Computed values

r²SCAN+rVV10 run on one Ta atom on free-standing pristine monolayer 1H-WSe2, at 2% biaxial tension, adatom at its adsorption site, supercell with 81 sheet atoms finished: E_HOMO − E_vac (atom side) = -4.37 eV, lowest unoccupied molecular orbital (LUMO) energy with respect to the vacuum on the atom's side of the sheet = -3.96 eV